Simulation summary

Pt$_{4}$S$_{2}$Se$_{3}$Te$_{3}$ [P1], neutral Te on the Pt site (next to 2 S and 4 Te), 24 atoms per supercell by rVV10 => density of states within about 0.4 eV of the Fermi level 0.340 states/eV per atom
Al$_{4}$Cu$_{3}$La$_{2}$Pt [C222], Pb-for-Al substitution (site 2 of 3), 1 out of 12 by DFT (r2SCAN) => density of states within about 0.4 eV of the Fermi level 0.573 states/eV per atom
Al$_{5}$Co$_{2}$Ti [I4/mmm] by DFT (r2SCAN) => density of states within about 0.4 eV of the Fermi level 0.432 states/eV per atom
Pt$_{2}$Si (diplatinum silicide) [P31m], Cr-for-Si substitution (site 1 of 2), 1 out of 9 by MS-B86bl => density of states within about 0.4 eV of the Fermi level 0.329 states/eV per atom, spin polarisation near the Fermi level 27.89 %, net spin moment of the cell 2.796 μB, largest spin moment on one atom 2.716 μB